* a-Si3N4 with 4.3 NH2/nm² and 4.3 NH/nm², reaction [C2H3O2]* + Ru(EtCp)2 → EtCp* + [C2H3O2]Ru(EtCp) (Ru(EtCp)2 = bis(ethylcyclopentadienyl)ruthenium) at a full inhibitor layer of acetic acid (bound by AcOH + NH2* → C2H3O2* + NH3; 4.3 per nm²), 10 Pa gas pressure, 1.16 nm² cell: transition-state theory on r2SCAN+rVV10 (remark: not checked against measurements; from a constrained structure, not a true saddle; its edge-sharing tetrahedra may be unusually reactive; one patch of a glass that a learned potential made; the final products' energy is unknown; the slab has a lower form; with estimated vibrations) log10 of the net rate per site in s⁻¹ at 150 °C, for this reaction in the absence of competing ones -62.3, log10 of the net rate per site in s⁻¹ at 250 °C, for this reaction in the absence of competing ones -50.7, log10 of the net rate per site in s⁻¹ at 350 °C, for this reaction in the absence of competing ones -42.7
* methylated amorphous SiO2 (a model of SiOCH), with 2.8 Si-CH3 and 1.4 OH per nm², reaction O-H* + Ru(EtCp)(dmpd) → O-Ru(dmpd)* + EtCpH (Ru(EtCp)(dmpd) = (2,4-dimethylpentadienyl)(ethylcyclopentadienyl)ruthenium), 1.45 nm² cell, gas at 10 Pa: transition-state theory on HSE06-D3(BJ)//r2SCAN+rVV10 (remark: r2SCAN+rVV10 missed its lab check on sticking probabilities; one patch of a glass that a learned potential made; the product can fall back, so it assumes a further step that takes 1 s; the slab may have a lower form; with estimated vibrations) log10 of the net rate per site in s⁻¹ at 150 °C, for this reaction in the absence of competing ones -19.4, log10 of the net rate per site in s⁻¹ at 250 °C, for this reaction in the absence of competing ones -17.4, log10 of the net rate per site in s⁻¹ at 350 °C, for this reaction in the absence of competing ones -14.6, log10 of the net rate per site in s⁻¹ at 450 °C, for this reaction in the absence of competing ones -12.6
* bare TiN(100), reaction [C5H7O2]* + HfCl4 → Cl* + [C5H7O2]HfCl3* at a full inhibitor layer of acetylacetone (enol) (bound by Hacac → C5H7O2* + ½ H2; 3.4 per nm²), less one molecule per cell,, 1.78 nm² cell, gas at 10 Pa: transition-state theory on optB88-vdW//r2SCAN+rVV10 (remark: not checked against measurements; from a constrained structure, not a true saddle; in the adsorbed product the ligand only bridges to the surface; the product can fall back, so it assumes a further step that takes 1 s; the top may be a constrained point on the way into the layer; with estimated vibrations) log10 of the net rate per site in s⁻¹ at 150 °C, for this reaction in the absence of competing ones 2.3, log10 of the net rate per site in s⁻¹ at 250 °C, for this reaction in the absence of competing ones -0.6, log10 of the net rate per site in s⁻¹ at 350 °C, for this reaction in the absence of competing ones -2.6
* bare ruthenium(0001), reaction [C5H5N]* + Ru(PhEt)(Et-chd) → [C5H5N]Ru(PhEt)* + Et-chd (Ru(PhEt)(Et-chd) = (1-ethyl-1,4-cyclohexadiene)(ethylbenzene)ruthenium) at a full inhibitor layer of pyridine (bound by pyridine → pyridine*; 2.5 per nm²), less one molecule per cell,, 10 Pa gas pressure, 1.57 nm² cell: transition-state theory on r2SCAN+rVV10 (remark: not checked against measurements; a spectator ligand has slipped on or left its metal; from a constrained structure, not a true saddle; with estimated vibrations) log10 of the net rate per site in s⁻¹ at 150 °C, for this reaction in the absence of competing ones -16.3, log10 of the net rate per site in s⁻¹ at 250 °C, for this reaction in the absence of competing ones -10.7, log10 of the net rate per site in s⁻¹ at 350 °C, for this reaction in the absence of competing ones -7.8
* bare tungsten(110), reaction Ru(EtCp)2 → C14H17Ru* + H* (by C-H scission; Ru(EtCp)2 = bis(ethylcyclopentadienyl)ruthenium) at a full inhibitor layer of pyridine (bound by pyridine → C5H4N* + ½ H2; 4.7 per nm²), 10 Pa gas pressure, 1.48 nm² cell: transition-state theory on r2SCAN+rVV10 (remark: not checked against measurements; assumes that the H is carried off; the inhibitors move aside, over an unknown barrier; with estimated vibrations) log10 of the net rate per site in s⁻¹ at 150 °C, for this reaction in the absence of competing ones -15.9, log10 of the net rate per site in s⁻¹ at 250 °C, for this reaction in the absence of competing ones -13.2, log10 of the net rate per site in s⁻¹ at 350 °C, for this reaction in the absence of competing ones -11.3
* OH-terminated amorphous Al2O3 (7.2 OH nm⁻²), reaction O-H* + MoOCl4 → O-MoOCl3* + HCl at a full inhibitor layer of (dimethylamino)trimethylsilane (bound by SiMe3(NMe2) + H* → SiC3H9* + C2H7N; 2.7 per nm²), less one molecule per cell,, 10 Pa gas pressure, 1.11 nm² cell: transition-state theory on r2SCAN+rVV10 (remark: not checked against measurements; one patch of a glass that a learned potential made; the slab has a lower form; with estimated vibrations) log10 of the net rate per site in s⁻¹ at 250 °C, for this reaction in the absence of competing ones 4.2, log10 of the net rate per site in s⁻¹ at 400 °C, for this reaction in the absence of competing ones 4.0, log10 of the net rate per site in s⁻¹ at 550 °C, for this reaction in the absence of competing ones 3.7
* bare Cu(111), reaction Hf(NMe2)4 → C8H23HfN4* + H* (by C-H scission; Hf(NMe2)4 = tetrakis(dimethylamido)hafnium) at a full inhibitor layer of acetic acid (bound by AcOH → C2H3O2* + ½ H2; 6.7 per nm²), less one molecule per cell,, 1.48 nm² cell, gas at 10 Pa: transition-state theory on rev-vdW-DF2//r2SCAN+rVV10 (remark: not checked against measurements; a product has no bond to the surface, and might desorb; assumes that the H is carried off; with estimated vibrations) log10 of the net rate per site in s⁻¹ at 150 °C, for this reaction in the absence of competing ones -12.6, log10 of the net rate per site in s⁻¹ at 250 °C, for this reaction in the absence of competing ones -11.3, log10 of the net rate per site in s⁻¹ at 350 °C, for this reaction in the absence of competing ones -10.3
* OH-terminated amorphous HfO2 (6.7 OH nm⁻²), reaction O-[C4H12NSi]* + HfCp2Cl2 → O-Hf(C5H5)2Cl* + [C4H12NSi]Cl (HfCp2Cl2 = dichlorobis(cyclopentadienyl)hafnium) at a full inhibitor layer of bis(dimethylamino)dimethylsilane (bound by SiMe2(NMe2)2 + H* → SiC4H12N* + C2H7N; 1.7 per nm²), less one molecule per cell,, 10 Pa gas pressure, 1.19 nm² cell: transition-state theory on r2SCAN+rVV10 (remark: not checked against measurements; an unconfirmed saddle; one patch of a glass that a learned potential made; with estimated vibrations) log10 of the net rate per site in s⁻¹ at 150 °C, for this reaction in the absence of competing ones -16.6, log10 of the net rate per site in s⁻¹ at 250 °C, for this reaction in the absence of competing ones -12.8, log10 of the net rate per site in s⁻¹ at 350 °C, for this reaction in the absence of competing ones -10.8
* bare molybdenum(110), reaction Hf(MeCp)2Me(OMe) → Hf(MeCp)2(OMe)* + Me* (Hf(MeCp)2Me(OMe) = methoxo(methyl)bis(methylcyclopentadienyl)hafnium), 10 Pa gas pressure, 1.12 nm² cell: transition-state theory on optB88-vdW//r2SCAN+rVV10 (remark: r2SCAN+rVV10 missed its lab check on sticking probabilities; crowded by its periodic images; the adsorbed molecule has a nearly broken bond; with estimated vibrations) log10 of the net rate per site in s⁻¹ at 150 °C, for this reaction in the absence of competing ones 1.8, log10 of the net rate per site in s⁻¹ at 250 °C, for this reaction in the absence of competing ones 3.6, log10 of the net rate per site in s⁻¹ at 350 °C, for this reaction in the absence of competing ones 4.0, log10 of the net rate per site in s⁻¹ at 450 °C, for this reaction in the absence of competing ones 4.0